| formula | symmetry | case | method | result |
|---|---|---|---|---|
| Mn2FeCo5B4 | Cm | - | PBEsol+DMFT | largest local d moment surviving at long times in the paramagnet 1.517 μB; largest instantaneous d-shell moment m_inst 2.391 μB |
| Hf4VS9Te | P3m1 | neutral S vacancy (site 2 of 9), 45-atom cell | PBEsol+DMFT | largest local d moment surviving at long times in the paramagnet 1.620 μB; largest instantaneous d-shell moment m_inst 2.315 μB |
| NbFeNiGa | I-4m2 | Pt substituting for Fe, 1 in 8 | PBEsol+DMFT | largest local d moment surviving at long times in the paramagnet 0.489 μB; largest instantaneous d-shell moment m_inst 1.809 μB |
| MnB2GeO6 | #148 | Si substitutional on B (Si(B)), 1 in 8 | PBEsol+DMFT | largest local d moment surviving at long times in the paramagnet 4.871 μB; largest instantaneous d-shell moment m_inst 4.884 μB |
| Ru2CaO6(11-20) slab | #162 | 10.4 Å film | PBEsol+DMFT | largest local d moment surviving at long times in the paramagnet 0.822 μB; largest instantaneous d-shell moment m_inst 1.824 μB |
| Ga3PdLa3Ge2 | #189 | - | PBEsol+DMFT | largest local d moment surviving at long times in the paramagnet 0.023 μB; largest instantaneous d-shell moment m_inst 0.791 μB |
| Cr2Se3 (chromium(III) selenide) | #163 | Pt substitutional on Cr (Pt(Cr)) (site 2 of 3), 1 in 16 | PBEsol+DMFT | largest local d moment surviving at long times in the paramagnet 3.359 μB; largest instantaneous d-shell moment m_inst 3.578 μB |
| FeCr2Se4 | C2/m | - | PBEsol+DMFT | largest local d moment surviving at long times in the paramagnet 3.046 μB; largest instantaneous d-shell moment m_inst 3.331 μB |
| Fe6Ge2P | P-62m | - | PBEsol+DMFT | largest local d moment surviving at long times in the paramagnet 1.765 μB; largest instantaneous d-shell moment m_inst 2.259 μB |
| Heusler AlCo2Ta | - | - | PBEsol+DMFT | largest local d moment surviving at long times in the paramagnet 0.485 μB; largest instantaneous d-shell moment m_inst 1.449 μB; ratio of the quasiparticle effective mass to the band mass 1.861 |
| Co5Ca2Ge4 | #12 | - | PBEsol+DMFT | largest local d moment surviving at long times in the paramagnet 0.484 μB; largest instantaneous d-shell moment m_inst 1.467 μB; ratio of the quasiparticle effective mass to the band mass 1.524 |
| Pt9CrNb2 | #123 | neutral vacant Pt site (Va(Pt)) (site 3 of 4), 24-atom cell | PBEsol+DMFT | largest local d moment surviving at long times in the paramagnet 4.267 μB; largest instantaneous d-shell moment m_inst 4.361 μB |